Simulation summary

PBEsol+DMFT run on RhCoNi2Ag2 (Cm, No. 8) finished: largest lasting moment of a d shell in the paramagnet = 1.535 μB, largest instantaneous moment of a d shell = 1.851 μB, mass enhancement of the quasiparticles = 3.869
SevenNet-l3i5 (machine-learned potential) run on Cs3RbO8 (C2, No. 5) (remark: doubtful: it relaxed to a cell whose proportions differ from the given one's by over 8%) finished: formation energy = -0.9 eV/atom
MACE-MPA-0 (machine-learned potential) run on La3Fe2O7 (I4/mmm) (remark: without LO-TO splitting) finished: highest zone-center phonon frequency = 584 cm-1
DD-PBE0 run on KInCl3 (R-3, No. 148) finished: theoretical smallest direct gap = 4.392 eV
AM05 run on Ta4Cr3C7 (R3, No. 146), up-up-down magnetic order finished: density of states within about 0.4 eV of the Fermi level = 0.551 states/eV per atom, spin polarisation near the Fermi level = 3.30 %, largest spin moment on one atom = 1.033 μB
vdW-DF2 run on ScHf2Fe9 (R-3m), -4.5% uniaxial strain along [0001], other dimensions held finished: density of states within about 0.4 eV of the Fermi level = 1.174 states/eV per atom, spin polarisation near the Fermi level = -10.19 %, largest spin moment on one atom = 1.561 μB
DFT (r2SCAN) run on Mg2ZrTiO6 (R3, No. 146), biaxial ε_∥ = +3%, (11-20) plane finished: median energy of the optical transitions = 7.539 eV, energy relative to the unstrained cell = 17.11 meV/atom, mean in-plane stress, positive in tension = 8.336 GPa
DFT (r2SCAN) run on Fe6GaTl (P4/mmm), +0.75% biaxial strain in the (001) plane finished: theoretical band gap = 0.0 eV
DFT (r2SCAN) run on PbMg5Se6 (C2/m, No. 12) finished: lowest optical phonon at the zone centre (negative if imaginary) = 66.23 cm⁻¹
rVV10 run on SiCl2F3I (Cmce, No. 64) finished: formation energy = -1.9 eV/atom
DFT (PBEsol) run on Zr5Cu2Zn (I4/mmm, No. 139) finished: density of states within about 0.2 eV of the Fermi level = 0.882 states/eV per atom
TM run on Ba2Al2O5 (P4/mmm), at 20 GPa finished: volume = 12 Å³/atom
rev-vdW-DF2 run on KOsOBr4 (C2/m, No. 12), -1.6% strain applied along the [001] axis finished: density of states within about 0.2 eV of the Fermi level = 0.930 states/eV per atom
r2SCAN+rVV10 run on WNb3S7Te (Pm, No. 6), biaxial ε_∥ = +1.2%, (001) plane finished: volume = 21 Å³/atom
PBEsol+U run on CuAgSb2Se4 (Pmn21, No. 31) finished: mean electron effective mass = 0.25 m_e
DFT (PBEsol) run on Nb2WSi3C6 (P3m1, No. 156), +1% strain applied along the [1-100] axis finished: volume = 12 Å³/atom